We ran GGA-PBEsol on YNbGe (space group I4/mmm) and found that its V/N is 20.4 A^3/atom.